DFT results

SrLa3In2 [Pmm2] by r2SCAN => mean Bader basin volume (Sr) 23.0 Å³, mean Bader basin volume (La) 29.5 Å³, mean Bader basin volume (In) 46.1 Å³
AgMg$_{3}$Ca$_{2}$ [P6$_{3}$/mmc, hexagonal] by r2SCAN => reflectance (450 nm) 66 %, reflectance (550 nm) 82 %, reflectance (633 nm) 83 %, reflectance (650 nm) 83 %
HfIrGa [P-62m] by r2SCAN => nearest neighbours (Ir–Ga) 2.60 Å, nearest neighbours (Hf–Ir) 2.79 Å
UNaK$_{2}$Br$_{8}$ [P2/m, monoclinic] by r2SCAN+U => effective density of valence states at 300 K 7e+20 per cm³, distance to the next valence band of its spin 0.09 eV, distance to the valence top of the other spin 0.01 eV
Ag$_{4}$LaBa [Pmmm, orthorhombic] by r2SCAN => colour CIELAB (L*) 82, colour CIELAB (a*) -2, colour CIELAB (b*) 13, colour CIELAB (C*) 13
IrK$_{2}$Br$_{4}$F$_{2}$ [C2/m, monoclinic] by r2SCAN+rVV10 shifted to the HSE06 gap => refractive index at long wavelengths 1.99, electronic permittivity 3.96, refractive index at 589 nm 2.91, birefringence at long wavelengths 0.438, birefringence at 589 nm 2.361, onset of direct absorption at 1 per μm 1.98 eV
Dy$_{2}$PmK$_{3}$Se$_{6}$ [C2/m, monoclinic] by r2SCAN+rVV10 => hole mass (along a) 0.51 m_e, hole mass (along b) 0.51 m_e, hole mass (normal to the ab plane) 2.9 m_e
Zn$_{2}$LiCsBr$_{6}$ [C2/c, monoclinic] by r2SCAN+rVV10 => electrons per atom (filled shells, Cs 5p) 6.0, band centre from the valence band top (filled shells, Cs 5p) -6.36 eV, electrons per atom (filled shells, Zn 3d) 10, band centre from the valence band top (filled shells, Zn 3d) -5.42 eV, electrons per atom (filled shells, Br 4p) 5.7, band centre from the valence band top (filled shells, Br 4p) -1.27 eV
InPtRh$_{2}$ [I4/mmm, tetragonal] by r2SCAN => volume 15.5 Å³ per atom
Au$_{6}$PtPd$_{2}$ [C2/m, monoclinic] by r2SCAN => electrons per atom (filled shells, Pd 4d) 9.4, band centre from the Fermi level (filled shells, Pd 4d) -2.03 eV, electrons per atom (filled shells, Pt 5d) 9.2, band centre from the Fermi level (filled shells, Pt 5d) -2.33 eV, electrons per atom (filled shells, Au 5d) 9.7, band centre from the Fermi level (filled shells, Au 5d) -4.08 eV
Zr$_{2}$CuTe$_{4}$ [Fd$\bar{3}$m, cubic] by r2SCAN+rVV10 => elastic constant (C11) 93.7 GPa, elastic constant (C12) 52.8 GPa, elastic constant (C44) 21.7 GPa
Y$_{2}$La$_{2}$Ca [P4/mbm, tetragonal] by r2SCAN => electrons per atom (filled shells, La 5d) 2.7, band centre from the Fermi level (filled shells, La 5d) -0.79 eV, electrons per atom (filled shells, La 4f) 0.1, band centre from the Fermi level (filled shells, La 4f) -0.49 eV, electrons per atom (filled shells, Y 4d) 2.0, band centre from the Fermi level (filled shells, Y 4d) -0.73 eV